1. rock-salt indium mononitride, initial structure: rock salt: DFT (PBE) density 8.198 g/cm³, mean distance to the nearest neighbour 2.354 Å, lattice constant a 4.708 Å, shortest distance from In to another atom 2.354 Å; vs experiment: InN (P63mc): density 6.88 g/cm³
2. VMoSeTe3 in P-3m1, No. 164: rev-vdW-DF2 density 7.038 g/cm³, mean distance to the nearest neighbour 2.653 Å, lattice constant a 3.491 Å, lattice constant c 27.21 Å, mean distance from the V site to its 6 nearest neighbours 2.684 Å
3. yttrium scandium gallium nitride YSc2GaN4 in I4/mmm, No. 139: DFT (PBEsol) density 5.414 g/cm³, mean distance to the nearest neighbour 2.173 Å, lattice constant a 4.601 Å, lattice constant c 8.825 Å, mean distance from the Ga site to its 6 nearest neighbours 2.229 Å
4. zirconium vanadium palladium silicide Zr2VPd3Si3 in Amm2, No. 38: DFT (PBE) density 7.415 g/cm³, mean distance to the nearest neighbour 2.531 Å, lattice constant a 3.898 Å, lattice constant b 11.06 Å, lattice constant c 6.614 Å, mean distance from the Pd site to its 12 nearest neighbours 2.819 Å